Computed values

ordered InAs0.5Sb0.5 in I-42d, S incorporated on the As sublattice, 1 of 8 replaced | hybrid DFT (HSE06) (remark: doubtful: it includes the strain energy of another functional's geometry) | substitution energy E_sub 0.31 eV
Cd3Hg2S3Se2 in C2, In incorporated on the Hg sublattice, 1 of 6 replaced | PET-MAD-S 1.6 (machine-learned potential) | substitution energy E_sub -1.06 eV
CaRhZn in C2/m, Cd substituting for Zn, 1 in 12 | DFT (PBEsol) (remark: doubtful: it relaxed to a cell whose proportions differ from the given one's by over 8%) | substitution energy E_sub 0.37 eV
K3Ta2PbO9 in P-3m1, Ba incorporated on the K sublattice (site 1 of 2), 1 of 6 replaced | r2SCAN-L (remark: doubtful: it includes the strain energy of another functional's geometry) | substitution energy E_sub -4.54 eV
Cd4Zn4S5Te3 in P3m1, Se incorporated on the S sublattice (site 5 of 5), 1 of 15 replaced | DFT (PBEsol) | substitution energy E_sub 0.01 eV
Y3Pt2Ni in P21/m, Sc incorporated on the Y sublattice (next to 1 Ni and 6 Pt), 1 of 12 replaced | DFT (PBEsol) | substitution energy E_sub 0.14 eV
Hf2TiCrN4 in I-4m2, Fe incorporated on the Cr sublattice, 1 of 4 replaced | PET-OMat-S (machine-learned potential) | substitution energy E_sub 0.43 eV
SrCu2O3 in Cmmm, Ru incorporated on the Cu sublattice, 1 of 12 replaced | hybrid DFT (HSE06) (remark: doubtful) | substitution energy E_sub -4.99 eV
La3MnAlS7 in P63, Ga incorporated on the Mn sublattice, 1 of 4 replaced | hybrid DFT (HSE06) (remark: not the ground state; doubtful: it includes the strain energy of another functional's geometry) | substitution energy E_sub 2.86 eV
Sn4GeS4Se in Cm, Sb incorporated on the Sn sublattice (site 1 of 4), 1 of 12 replaced | PET-OMat-S (machine-learned potential) (remark: doubtful) | substitution energy E_sub 0.87 eV
rhombohedral aluminium carbide, F incorporated on the C sublattice (6-fold site), 1 of 21 replaced | rev-vdW-DF2 (remark: doubtful: it includes the strain energy of another functional's geometry) | substitution energy E_sub -0.88 eV
Mg2GaAl3O8 in R3m, P incorporated on the O sublattice (next to 3 Al and 1 Mg), 1 of 32 replaced | DFT (r2SCAN) | substitution energy E_sub 9.33 eV
InNbO4 in P2/c, As substituting for Nb, 1 in 4 | DFT (PBEsol) | substitution energy E_sub 5.49 eV
γ2-Mn5Al8, Li incorporated on the Al sublattice (next to 7 Al and 5 Mn), 1 of 16 replaced | hybrid DFT (HSE06) (remark: doubtful: it includes the strain energy of another functional's geometry) | substitution energy E_sub 0.11 eV
Co3Ni5Ge8 in Pm, Sb incorporated on the Ge sublattice (site 2 of 8), 1 of 16 replaced | optB86b-vdW (remark: doubtful: it includes the strain energy of another functional's geometry) | substitution energy E_sub 0.40 eV
ScInF4 in P-1, Ti incorporated on the Sc sublattice, 1 of 6 replaced | hybrid DFT (HSE06) | substitution energy E_sub 2.00 eV
RbIn5S8 in C2/m, I incorporated on the S sublattice (site 4 of 4), 1 of 16 replaced | MACE-MPA-0 (machine-learned potential) | substitution energy E_sub 0.24 eV
Ba2YO3F in P4/nmm, Ca substituting for Ba (5-fold site), 1 in 8 | DFT-LDA (remark: doubtful: it includes the strain energy of another functional's geometry) | substitution energy E_sub 0.34 eV
rock-salt tantalum monocarbide, Mg incorporated on the Ta sublattice, 1 of 16 replaced | DFT (r2SCAN) (remark: doubtful) | substitution energy E_sub 1.54 eV
In4N2PAs in P3m1, Te incorporated on the P sublattice, 1 of 4 replaced | DFT (r2SCAN) | substitution energy E_sub 0.67 eV
BaCu2In in R-3m, Sn incorporated on the In sublattice, 1 of 8 replaced | hybrid DFT (HSE06) | substitution energy E_sub -0.48 eV
Ta2W3Mo4 in P-3m1, V substituting for Mo (next to 1 Mo, 3 Ta and 4 W), 1 in 16 | DFT (r2SCAN) | substitution energy E_sub -0.05 eV
Co2AuSi4 in R-3m, As incorporated on the Si sublattice (10-fold site), 1 of 16 replaced | PET-OMat-S (machine-learned potential) | substitution energy E_sub 0.79 eV
CaZn2O3 in P3m1, Fe incorporated on the Zn sublattice (site 2 of 2), 1 of 8 replaced | DFT (r2SCAN) | substitution energy E_sub 1.02 eV
Rb2MgCdF6 in P4/mmm, Br substituting for F (next to 2 Cd), 1 in 18 | DFT (r2SCAN) | substitution energy E_sub 3.46 eV
H2I3 in Fdd2, S incorporated on the I sublattice (site 1 of 2), 1 of 18 replaced | r2SCAN+D3(BJ) (remark: doubtful: it includes the strain energy of another functional's geometry) | substitution energy E_sub 1.19 eV
RhCo4Al5 in P4/mmm, Ir incorporated on the Rh sublattice, 1 of 4 replaced | DFT (r2SCAN) (remark: doubtful) | substitution energy E_sub -0.26 eV
Zn2Sn2AsSb3 in C2, Bi substituting for Sb (site 1 of 2), 1 in 12 | SOGGA (remark: doubtful: it includes the strain energy of another functional's geometry) | substitution energy E_sub 0.26 eV
YWC2 in Pnma, S incorporated on the C sublattice (next to 2 W), 1 of 16 replaced | r2SCAN+SOC (remark: doubtful: it includes the strain energy of another functional's geometry) | substitution energy E_sub -0.97 eV
BaMgBiF in P4/nmm, Cl incorporated on the F sublattice, 1 of 8 replaced | r2SCAN+D3(BJ) | substitution energy E_sub 2.45 eV
Cu4In3AlSe8 in P1, Zn incorporated on the In sublattice (site 1 of 3), 1 of 6 replaced | hybrid DFT (HSE06) | substitution energy E_sub 0.59 eV
LaScBi2O6 in R3, P incorporated on the O sublattice (site 2 of 2), 1 of 24 replaced | DFT (PBEsol) (remark: doubtful: two programs disagree under PBEsol) | substitution energy E_sub 5.65 eV